Simulation summary

At the r²SCAN level, a delta′-niobium nitride(10-10) slab [P63/mmc] (Nb-terminated, with 2 N beneath) shows an E_vac − EF of 3.66 eV. In the lab, NbN (phase not stated) shows a work function of 3.92 eV.

At the r²SCAN level, the (101) surface of VPd6In [P4/mmm] (ending in Pd over PdIn) shows an E_vac − EF of 4.35 eV.

According to r²SCAN, a Sr3CaFe4O12(100) slab [Amm2] (Sr2O2-terminated, with Fe2O3 beneath) has an E_vac − EF of 2.81 eV.

At the r²SCAN level, a Zr4Co3Rh(100) slab [Pm] (ZrCo-terminated, with Co beneath) shows an E_vac − EF of 3.82 eV.

According to r²SCAN, a TaW2Mo(001) slab [Immm] (terminated by 2 W, with TaMo beneath) has an E_vac − EF of 4.85 eV.

According to r²SCAN, an iron arsenic sulfide(100) slab [P21/c] (S-terminated, with Fe beneath) has an E_vac − EF of 5.08 eV.

According to r2SCAN+U, the (21-34) surface of TiTa3O6 [R-3] (ending in TiTa3O6 over TiTa3O6) has an E_vac − EF of 3.10 eV.

According to r²SCAN, the (001) surface of YNiSi [Pnma] (ending in Y over NiSi) has an E_vac − EF of 2.79 eV.

According to r²SCAN, the (111) surface of CsCl-type SmCd [Pm-3m] (ending in Sm over Cd) has an E_vac − EF of 2.56 eV.

At the r²SCAN level, a Dy2Pd2In(110) slab [P4/mbm] (Pd-terminated, with Dy2Pd2 beneath) shows an E_vac − EF of 4.01 eV.

According to r²SCAN, an AlTi3N2 MAX phase(10-11) slab (terminated by Ti (out of AlTiN), with N, Al (out of AlTiN), Ti, Ti, TiN (out of AlTiN) and N beneath) has an E_vac − EF of 3.39 eV.

At the r²SCAN level, a MnCoGa(101) slab [I4mm] (terminated by a half-occupied layer of Mn, with Co beneath) shows an E_vac − EF of 3.93 eV.

According to r²SCAN, a Rh2FeSn(101) slab [I4/mmm] (Sn-terminated, with Rh beneath) has an E_vac − EF of 4.46 eV.

At the r²SCAN level, the (10-11) surface of ZrCo3B2 [P6/mmm] (ending in half a plane of Co over B) shows an E_vac − EF of 4.60 eV.

According to r²SCAN, an Y5Pd2In4(010) slab [Pbam] (Y-terminated, with In and Y beneath) has an E_vac − EF of 3.23 eV.

According to r²SCAN, the (110) surface of Zn5Al3 [Cmmm] (ending in half a plane of Zn over ZnAl) has an E_vac − EF of 4.21 eV.